Calculated properties

Formula  System  Functional  Remark  Standard Gibbs energy difference (products − reactants) at 25 °C [kJ mol⁻¹]
aqueous conversion of [RuF(OH)2(H2O)3]⁺ (octahedral, triplet) to [RuF(OH)2(H2O)3]⁺ (octahedral, singlet)  -  r²SCAN-D4/SMD//B3LYP-D4 with no outer waters  not checked against measurements  26.4
aqueous conversion of C10H15N2O8⁻ (singlet, protonated at amine N ×2 and carboxyl O) to C10H15N2O8⁻ (singlet, closed by a hydrogen bond from an acidic OH to another of its oxygens, protonated at amine N ×2 and carboxyl O)  ligand, in any protonation state: ethylenediaminetetraacetate  ωB97M-V/SMD//B3LYP-D4 with no outer waters  not checked against measurements  3.4